compound	space group	system	theory	result
Al₆P₃AsSb₂	P3m1	-	HSE06	calculated band gap 0.89 eV
PtSeO₄	Cmcm	at 2.5 GPa	GW (G0W0 from HSE06)	calculated smallest direct gap 1.921 eV
V2PdCu	P4/mmm	-	AM05	lowest optical phonon at the zone centre (negative if imaginary) 134.7 cm⁻¹
Fe₃PdPtNi₇	Pmmm	-	r²SCAN+rVV10	formation energy -0.12 eV/atom
PbSnZnSe₃	P3m1	-	r2SCAN	electron effective mass 0.57 m_e
CTe₂	P4₂/mnm	-	vdW-DF-cx	hole mass (harmonic mean over directions) 0.485 m_e
V2Si	I4/mcm	on the lattice of Ta2Si	SG4	calculated band gap 0.00 eV
HfNb5CrN7	I4mm	-	r2SCAN	lattice constant a 3.089 Å; lattice constant c 31.28 Å; density 8.823 g/cm³; mean distance to the nearest neighbour 2.164 Å
TaRh₂Al	P4/mmm	-3% uniaxial strain along [110]	r2SCAN	volume 14.3 Å³/atom
Ti₂TaOs	P4/mmm	-	r2SCAN	density of states within about 0.2 eV of the Fermi level 0.858 states/eV per atom; mean Fermi velocity 3.947 10⁵ m/s
C4H16B5NO11	P1	-1.5% biaxial strain in the (001) plane	HSE12	calculated smallest direct gap 7.751 eV
Mg₃Y₃PtCu₂	P6̄2m	at 8 GPa	HSE06	density of states within about 0.2 eV of the Fermi level 0.722 states/eV per atom